Computed values

formula	space group	case	method	remark	result
SrCaS2	R-3m	-	r2SCAN and r2SCAN+rVV10	-	static dielectric constant 10.4
orthorhombic tantalum(V) nitride	-	-	r²SCAN	-	peak center of the strongest Raman line 127 cm-1; percent area of the most intense Raman band 33; scattering efficiency of the strongest Raman line 5000 ×10⁻⁹ per cm per sr; total Raman scattering efficiency 15000 ×10⁻⁹ per cm per sr; isotropic average of the electronic dielectric tensor 9.44
Ba$_{2}$S$_{2}$Se$_{2}$Ti	No. 139	-	HSE06 + spin-orbit coupling	-	intrinsic Seebeck coefficient at room temperature -265 uV/K; intrinsic Seebeck coefficient at 600 K -171 uV/K; intrinsic Seebeck coefficient at 900 K -135 uV/K
CoLaNaO$_{6}$W	No. 4	-	r2SCAN+U	without LO-TO splitting	top zone-centre optical mode 860 cm-1
pyrochlore Lu2V2O7	Fd-3m	-	PBEsol+U	-	maximum polar-mode LO frequency ω$_{LO}$ 683 cm-1
monoclinic gadolinium oxide	No. 12	-	r²SCAN	-	vibrational free energy at 50 K 52 meV/atom; vibrational free energy at 100 K 50 meV/atom; vibrational free energy at 200 K 37 meV/atom; vibrational free energy at 298 K 16 meV/atom; vibrational free energy at 600 K -88 meV/atom; vibrational free energy at 1000 K -283 meV/atom
ordered CuIn$_{0.5}$Ga$_{0.5}$Te$_{2}$	No. 121	positive charge carriers (holes)	HSE06 + spin-orbit coupling	-	maximum power factor divided by relaxation time at room temperature 5.0 ×10¹⁰ W/(m K² s); maximum power factor divided by relaxation time at 600 K 15 ×10¹⁰ W/(m K² s); maximum power factor divided by relaxation time at 900 K 32 ×10¹⁰ W/(m K² s)
B1 zinc oxide	-	-	r²SCAN	-	thermal-expansion term (dE_g/dT)_TE at room temperature -0.24 meV/K; thermal-expansion term of the zero-point band-gap renormalisation -47 meV; band gap shift at room temperature due to zero-point and thermal lattice expansion -93 meV
clinopyroxene CaCoGe$_{2}$O$_{6}$	-	-	r2SCAN+U	without LO-TO splitting	top zone-centre optical mode 835 cm-1
Pd$_{5}$SZn	No. 123	-	r²SCAN	-	maximum phonon energy 36 meV
BiF$_{7}$Ge	No. 4	positive charge carriers (holes)	r2SCAN + spin-orbit coupling	-	Seebeck coefficient at 600 K and a carrier concentration of 1e+18 cm⁻³ 646 uV/K; Seebeck coefficient at 600 K and a carrier concentration of 1e+19 cm⁻³ 448 uV/K; Seebeck coefficient at 600 K and a carrier concentration of 1e+20 cm⁻³ 254 uV/K; Seebeck coefficient at 600 K and a carrier concentration of 1e+21 cm⁻³ 95 uV/K
AuBaLaSe$_{3}$	No. 63	-	r2SCAN+rVV10	-	average on-site harmonic force constant for barium 58 N/m; average on-site harmonic force constant for lanthanum 114 N/m; average on-site harmonic force constant for gold 45 N/m; average on-site harmonic force constant for selenium 86 N/m